{"compound": "fcc Cu symmetric tilt Σ5 (210)/[001] GB with Ti solute", "system": "solute coverage of one atom per 0.86 nm²", "method": "PBEsol", "remark": "the same calculation in r2SCAN missed its lab check", "segregation energy from a substitutional site in bulk Cu (negative if bound) (most stable site) [eV]": -0.39}